DFT results

Formula & System & Functional & Result \\
\hline
gaseous PH(iPr)⁺ & singlet, rearranged, cation of: hydrido(isopropyl)phosphorus & ωB97X-D3(BJ) & minimum P-H distance 1.415 Å; minimum P-C distance 1.817 Å \\
gaseous PH2(NMe2) & name: (dimethylamino)phosphine & ωB97X-D3(BJ) & shortest P–H bond length (central atom to ligand) 1.417 Å; longest P(center)–H(ligand) distance 1.433 Å; P–N separation 1.701 Å; bond angle ∠(H–P–H) 93 degrees; smallest hydrogen–phosphorus–nitrogen angle 98 degrees; largest hydrogen–phosphorus–nitrogen bond angle 102 degrees \\